Computed values

At the HSE06 level, Y6Mg3O2N2Se6F2 [#2] shows a calculated smallest direct gap of 3.52 eV.

According to HISS, La3BiO2S4 [#11] has a calculated HISS band gap of 2.71 eV and a calculated Eg^dir − Eg (HISS) of 0.20 eV.

At the r2SCAN+D4 level, MoS8 [#2] shows a mean surface energy of the equilibrium morphology of 0.28 J m-2, a percentage of total facet area from the dominant form in the equilibrium morphology of 71 %, a particle flatness (Wulff model) of 4.64, an elongation of the Wulff polyhedron of 1.04 and a formation energy of a 5-nanometer particle of -0.220 eV per atom.

According to r2SCAN, VGeSi [#129] has an atomic volume of 14.5 Å3/atom.

According to r2SCAN+rVV10, Sb2SiSe4(210) [#84] has a specific surface energy of 0.30 J m-2.

According to r2SCAN, WGe [#123] has a net magnetization of 0.00 Bohr magnetons per atom.

According to r2SCAN, the (100) surface of Tl2WO6 [Aea2] has a specific surface energy of 0.59 J m-2.

At the r2SCAN+U level, RbPuCl6 [#163] shows a maximum local magnetic moment of 3.29 Bohr magnetons, a saturation magnetization of 0.00 T and a lowest energy among non-FM spin configurations, referenced to FM of -1 meV per magnetic atom.